Within r2SCAN, tetragonal Cd2HgMgTe4 (P-42m, tetragonal) is found to have a highest Γ-point phonon frequency of the simulation cell of 245.8 cm⁻¹ and an alloy formation enthalpy from the P-43m parent compounds MgCd3Te4 and MgHg3Te4 of 1.600 meV/atom.